Simulation summary

Crystal	System	Method	Remark	Result
bare W(110) surface	Cl atom (bonded to 3 W of the surface; one of 2 alike) of the adsorbed product of the step TiCl3* → TiCl2* + Cl* (earlier: TiCl4 dissociates at its bond to Cl), coverage 0.88 per nm²	r²SCAN ΔSCF on r²SCAN+rVV10 geometries	its lab check passed, but had no case like this; the product may have lower forms	Cl 2p3/2 BE (vs. EF, one-point calibration to experiment) 199.50 eV
hydroxylated wurtzite ZnO(0001) (5.6 bridging OH/nm²)	Cl atom (in Cl4Ta; bonded to Ta; Cl-Ta 2.33 Å; one of 2 alike) of reacted TaCl5 (split into Cl4Ta (on O and Zn) and Cl (on Zn)), coverage 0.92 per nm²	r²SCAN ΔSCF on r²SCAN+rVV10 geometries	its lab check passed, but had no case like this; the slab has an unscreened polarization field; the slab's own field lowers the top's lines by roughly 0.2 eV against the substrate's; other products may be lower	EB(Cl 2p3/2) (adsorbate-free surface E_vac = 0, calibrated to one experimental line) 201.89 eV
Ru(0001), with a quarter layer of O in hcp hollows (2×2)	Cl atom (bonded to Si; one of 2 alike) of intact adsorbed SiMeCl3, coverage 0.99 per nm²	r²SCAN ΔSCF on r²SCAN+rVV10 geometries	its lab check passed, but had no case like this; at best metastable, as a reacted form is lower; the hole is probably overscreened in this small cell; a charge-transfer final state, so the main line may lie higher	Cl 2p3/2 BE (vs. EF, one-point calibration to experiment) 200.49 eV
TaN(100) (cubic, clean, distorted)	Cl atom (in Cl4MoO; bonded to Mo) of reacted MoOCl4 (split into Cl4Mo (on N and Ta) and O (on Ta)), coverage 0.65 per nm²	r²SCAN ΔSCF on r²SCAN+rVV10 geometries	its lab check passed, but had no case like this; the thin slab distorts; the surface is metastable, as it has a lower form; the slab is probably too thin, so it may be 0.4 eV off; other products may be lower	Cl 2p3/2 BE (vs. EF, one-point calibration to experiment) 197.25 eV
pristine (0001) facet of hexagonal-phase La2O3	Cl atom (in Cl4Si2; bonded to Si; one of 2 alike) of reacted Si2Cl6 (split into Cl4Si2 (on La and O) and 2 × Cl (on La)), coverage 0.83 per nm²	HSE06 ΔSCF on r²SCAN+rVV10 geometries	its lab check passed, but had no case like this; other products may be lower; a little less sure, as it converged slowly	EB(Cl 2p3/2) (adsorbate-free surface E_vac = 0, calibrated to one experimental line) 204.24 eV
(111) face of silicon in which each topmost atom carries one OH	Cl atom (in Cl2MoO2; bonded to Mo; one of 2 alike) of reacted MoO2Cl2 (split into Cl2MoO (on O) and O (on Si)), coverage 0.87 per nm²	PBEsol ΔSCF on r²SCAN+rVV10 geometries	its lab check passed, but had no case like this; an idealized termination; other products may be lower	EB(Cl 2p3/2) (adsorbate-free surface E_vac = 0, calibrated to one experimental line) 202.37 eV
bare Ge(100) in the p(2×2) buckled-dimer reconstruction	Cl atom (in Cl3Zr; bonded to Zr, and to Ge of the surface) of the adsorbed product of the step ZrCl4 → ZrCl3* + Cl*, coverage 0.78 per nm²	PBEsol ΔSCF on r²SCAN+rVV10 geometries	its lab check passed, but had no case like this; the product may have lower forms	EB(Cl 2p3/2) (adsorbate-free surface E_vac = 0, calibrated to one experimental line) 203.40 eV
bare Rh(111)	Cl atom (in Cl3W; bonded to W) of the adsorbed product of the step WCl4* → WCl3* + Cl* (earlier: WCl5 dissociates at its bond to Cl), coverage 1.01 per nm²	RPBE ΔSCF on r²SCAN+rVV10 geometries	its lab check passed, but had no case like this; the product may have lower forms	Cl 2p3/2 BE (vs. EF, one-point calibration to experiment) 198.11 eV
unpassivated diamond (100) 2×1 with symmetric dimers	Cl atom (bonded to Hf, and to C of the surface) of intact adsorbed HfCl4, coverage 0.99 per nm²	r²SCAN ΔSCF on r²SCAN+rVV10 geometries	its lab check passed, but had no case like this; a lower magnetic state wasn't used	EB(Cl 2p3/2) (adsorbate-free surface E_vac = 0, calibrated to one experimental line) 205.79 eV
OH-terminated α-cristobalite SiO2(101) bearing 4.9 single Si–OH groups per square nanometer	Cl atom (in C6H18BiClSbSi2; bonded to Bi; accepting an H bond from O) of the adsorbed product of the step O-BiCl2* + Sb(SiMe3)3 → O-BiCl(Sb(SiMe3)2)* + SiMe3Cl (earlier: BiCl3 binds at O-H and loses Cl as HCl), coverage 0.61 per nm²	r²SCAN ΔSCF on r²SCAN+rVV10 geometries	its lab check passed, but had no case like this; the product may have lower forms; less sure, as electrons probably drifted into a level that the hole pulls down	EB(Cl 2p3/2) (adsorbate-free surface E_vac = 0, calibrated to one experimental line) 203.98 eV
AlN(0001) with 3/4 ML of F (1 ML = one per top-layer Al atom)	Cl atom (bonded to Si, and to Al of the surface) of intact adsorbed SiMe3Cl, coverage 1.00 per nm²	PBEsol ΔSCF on r²SCAN+rVV10 geometries	its lab check passed, but had no case like this; the slab has an unscreened polarization field; the slab's own field lowers the top's lines by roughly 0.55 eV against the substrate's; at best metastable, as a reacted form is lower; a bond of the surface opens	EB(Cl 2p3/2) (adsorbate-free surface E_vac = 0, calibrated to one experimental line) 206.59 eV
hydroxylated α-Al2O3(0001) surface with 15.3 bridging OH groups per nm²	Cl atom (in Cl3W; bonded to W; accepting an H bond from O; one of 3 alike) of the adsorbed product of the step O-H* + O-WCl4* → (O)2WCl3* + HCl (earlier: WCl5 binds at O-H and loses Cl as HCl), coverage 0.73 per nm²	PBEsol ΔSCF on r²SCAN+rVV10 geometries	its lab check passed, but had no case like this; the product may have lower forms; less sure, as electrons probably drifted into a level that the hole pulls down	EB(Cl 2p3/2) (adsorbate-free surface E_vac = 0, calibrated to one experimental line) 202.38 eV
bare Cu(100) surface	Cl atom (in Cl5Si2; bonded to Si; Cl-Si 2.09 Å; one of 2 alike) of reacted Si2Cl6 (split into Cl5Si2 (on Cu) and Cl (on Cu)), coverage 0.99 per nm²	RPBE ΔSCF on r²SCAN+rVV10 geometries	its lab check passed, but had no case like this; other products may be lower	Cl 2p3/2 BE (vs. EF, one-point calibration to experiment) 199.03 eV
bare TiO2 anatase (101) surface	Cl atom (bonded to Si; one of 5 alike) of intact adsorbed Si2Cl6, coverage 0.86 per nm²	HSE06 ΔSCF on r²SCAN+rVV10 geometries	its lab check passed, but had no case like this; at best metastable, as a reacted form is lower	EB(Cl 2p3/2) (adsorbate-free surface E_vac = 0, calibrated to one experimental line) 205.90 eV
bare Pt(111)	Cl atom (in Cl3Si; bonded to Si; one of 3 alike) of reacted Si2Cl6 (split into Cl3Si (on Pt), Cl2Si (on Pt) and Cl (on Pt)), coverage 0.94 per nm²	PBEsol ΔSCF on r²SCAN+rVV10 geometries	its lab check passed, but had no case like this; other products may be lower	Cl 2p3/2 BE (vs. EF, one-point calibration to experiment) 198.73 eV
p(2×2)-O/Ir(111) (0.25 ML, fcc hollow)	Cl atom (bonded to Nb; Cl-Nb 2.28 Å; one of 2 alike) of intact adsorbed NbCl5, coverage 0.98 per nm²	RPBE ΔSCF on r²SCAN+rVV10 geometries	its lab check passed, but had no case like this; partly dissociated, with a bond stretched by over 18%; at best metastable, as a reacted form is lower; a bond of the surface opens	Cl 2p3/2 BE (vs. EF, one-point calibration to experiment) 198.00 eV
bare, unpassivated (110) In0.5Ga0.5As	Cl atom (bonded to Hf, and to Ga of the surface) of intact adsorbed HfCl4, coverage 0.69 per nm²	r²SCAN ΔSCF on r²SCAN+rVV10 geometries	its lab check passed, but had no case like this; the alloy is an ordered stand-in	EB(Cl 2p3/2) (adsorbate-free surface E_vac = 0, calibrated to one experimental line) 203.79 eV
hydroxylated monoclinic HfO2(-111), with 2.3 terminal OH, 2.3 bridging OH and 2.3 H2O per nm²	Cl atom (bonded to Si, and to Hf of the surface; accepting an H bond from O) of intact adsorbed SiMe3Cl, coverage 0.76 per nm²	r²SCAN ΔSCF on r²SCAN+rVV10 geometries	its lab check passed, but had no case like this	EB(Cl 2p3/2) (adsorbate-free surface E_vac = 0, calibrated to one experimental line) 205.00 eV
pristine (-111) facet of m-ZrO2	Cl atom (bonded to 3 F, and to O of the surface) of intact adsorbed ClF3, coverage 0.75 per nm²	r²SCAN ΔSCF on r²SCAN+rVV10 geometries	its lab check passed, but had no case like this; at best metastable, as a reacted form is lower; less sure, as electrons probably drifted into a level that the hole pulls down	EB(Cl 2p3/2) (adsorbate-free surface E_vac = 0, calibrated to one experimental line) 208.24 eV
bare Ta(110)	Cl atom (bonded to Si, and to 3 Ta of the surface) of intact adsorbed SiMe3Cl, coverage 0.81 per nm²	r²SCAN ΔSCF on r²SCAN+rVV10 geometries	its lab check passed, but had no case like this; at best metastable, as a reacted form is lower	Cl 2p3/2 BE (vs. EF, one-point calibration to experiment) 200.96 eV
bare Al(111)	Cl atom (bonded to Si, and to Al of the surface; one of 2 alike) of intact adsorbed SiHCl3, coverage 0.91 per nm²	PBEsol ΔSCF on r²SCAN+rVV10 geometries	its lab check passed, but had no case like this; partly dissociated, with a bond stretched by over 18%; at best metastable, as a reacted form is lower	Cl 2p3/2 BE (vs. EF, one-point calibration to experiment) 198.79 eV
adsorbate-free β-Ga2O3(010)	Cl atom (bonded to 2 Ga of the surface) of reacted BCl3 (split into BCl2 (on Ga and O) and Cl (on Ga)), coverage 0.73 per nm²	r²SCAN ΔSCF on r²SCAN+rVV10 geometries	its lab check passed, but had no case like this; the surface is metastable, as it has a lower form; other products may be lower	EB(Cl 2p3/2) (adsorbate-free surface E_vac = 0, calibrated to one experimental line) 205.18 eV
HfO2/SiO2/Si0.75Ge0.25(001) (channel strained to Si)	added Cl atom (bonded to 1 Si at 2.06 Å; 1.4 Å into the amorphous SiO2 from the Si0.75Ge0.25/SiO2 interface at the channel's lower face) at a Si dangling bond (backed by two Ge and one O) with added Cl (charge 0; 0.5 Å into the amorphous SiO2 from the Si0.75Ge0.25/SiO2 interface at the channel's lower face) in a stack	r²SCAN ΔSCF on HSE06 geometries	atoms' shifts narrowly missed their lab check; one small model of the interface; the alloy is an ordered stand-in	Cl 2p3/2 line position on the binding-energy scale (Si0.75Ge0.25 VBM at zero, calibrated to one measured line) 199.30 eV
Si3N4 capped with SiO2	added Cl atom (bonded to 2 Si at 2.12 to 2.20 Å with an angle of 102°; 1.9 Å into the amorphous SiO2 from the interface) at an N vacancy with added Cl (charge +2; 1.9 Å into the amorphous SiO2 from the interface) in a stack	r²SCAN ΔSCF on HSE06 geometries	atoms' shifts narrowly missed their lab check; one small model of the interface; atoms move off their sites	Cl 2p3/2 core-level binding energy referenced to the a-Si3N4 VBM (calibrated against one experimental line) 201.46 eV